Computed values

| formula | symmetry | system | functional | remark | result |
|---|---|---|---|---|---|
| CaPt2AlSn | P4/nmm | - | PET-MAD-S 1.6 (machine-learned potential) | - | C44 20.08 GPa; Poisson's ratio (Hill) 0.431; longitudinal wave velocity of the polycrystalline aggregate 3.186 km s⁻¹; transverse acoustic velocity vT in polycrystalline form 1.108 km s⁻¹; elastic-constant Debye temperature TD 137.0 K |
| tetragonal HgPbSe2 | I-42d | - | r²SCAN | - | hole effective mass mh* harmonically averaged over directions 0.930 m_e |
| cubic Cr5V3 | Im-3m | - | HSE06 | - | computed VBM–CBM gap 0.0 eV |
| tetragonal Ga2Ir3Ta | P4/mmm | 5 GPa | r²SCAN | doubtful | C11 490.5 GPa |
| Sb4SeTe5 | Imm2 | - | PBEsol+D3(BJ) | - | density of states N(E) averaged over approximately EF ± 0.2 eV 0.642 states/eV per atom |
| tetragonal HgMgSe2 | I-42d | - | SCAN | - | computed VBM–CBM gap 1.1 eV |
| YCoSi2 | Cmcm | on the lattice of LaCoSi2 | r²SCAN | - | computed VBM–CBM gap 0.0 eV |
| hexagonal In2SeS | P-6m2 | +2% (0001) biaxial strain | rev-vdW-DF2 | - | average volume per atom 29 A^3/atom |
| tetragonal CoSmGe | P4/nmm | - | PET-OMat-S (machine-learned potential) | - | average volume per atom 19 A^3/atom |
| NbS2H | R3m | - | LDA | - | formation enthalpy -1.1 eV atom⁻¹ |
| SrMg6Al2 | P4/mmm | -0.75% biaxial strain in the (001) plane | LDA | doubtful | density of states N(E) averaged over approximately EF ± 0.2 eV 0.398 states/eV per atom |
| tetragonal MoTaN | P4/nmm | - | rev-vdW-DF2 | - | density of states N(E) averaged over approximately EF ± 0.2 eV 0.270 states/eV per atom |
| cubic AlLiCs2H6 | Fm-3m | - | SevenNet-l3i5 (machine-learned potential) | - | formation enthalpy -0.2 eV atom⁻¹ |
| orthorhombic ZrSnO3 | Amm2 | - | HSE06 | - | maximum distance from O to its first-shell neighbors 2.264 angstrom |
| tetragonal AgEuTeF | P4/nmm | - | r²SCAN | - | total magnetic moment per atom 1.8 μ_B/atom |
| tetragonal HfCa2S2Se2 | I4/mmm | - | PBEsol | - | average volume per atom 25 A^3/atom |